Within SG4, Ge substituting for Cd in stannite Cu2CdSiTe4 [I-42m] (1 in 4) is found to have a substitution energy E_sub of 1.33 eV.
Within r²SCAN, Pd incorporated on the Ni sublattice (Pd_Ni) in NiPtRh2 [P4/mmm] (1 in 8) is found to have an a-axis length of 3.777 Å, a lattice constant c of 3.821 Å, a mean dopant–neighbour distance over the 12 closest atoms of 2.717 Å and a per-atom volume change ΔV/V_0 of 0.935 %.